{"formula": "amorphous Hf0.37La0.31Al0.25Zr0.07O1.21N0.34", "xc": "r2SCAN+rVV10", "remark": "a learned potential made the glass; this method failed its lab check; its conductivities tend to be low", "κAF at room temperature [W/(m K)]": 0.737, "thermal diffusivity at room temperature [mm²/s]": 0.326}
{"formula": "amorphous Al0.74Si0.26O1.38N0.17", "xc": "r2SCAN+rVV10", "remark": "a learned potential made the glass; this method failed its lab check; its conductivities tend to be low", "κAF at room temperature [W/(m K)]": 1.33, "thermal diffusivity at room temperature [mm²/s]": 0.580}
{"formula": "amorphous SnO2-GeO2-ZnO (30 mol% GeO2 and 20 mol% ZnO, balance SnO2)", "xc": "r2SCAN+rVV10", "remark": "a learned potential made the glass; this method failed its lab check; its conductivities tend to be low", "κAF at room temperature [W/(m K)]": 0.753, "thermal diffusivity at room temperature [mm²/s]": 0.306}
{"formula": "amorphous P2O5-doped Al2O3 (21 mol% P2O5)", "xc": "r2SCAN+rVV10", "remark": "a learned potential made the glass; this method failed its lab check; its conductivities tend to be low", "κAF at room temperature [W/(m K)]": 1.13, "thermal diffusivity at room temperature [mm²/s]": 0.517}